Simulation summary

ωB97M(2) with measured sublimation enthalpies run on reaction MoCp(CO)2(NO)(g) + 3/2 O2(g) → Mo(s) + HCN(g) + 6 CO(g) + 2 H2(g) (remark: the same calculation in ωB97M-V missed its lab check) finished: reaction enthalpy at 298 K = -2.74 eV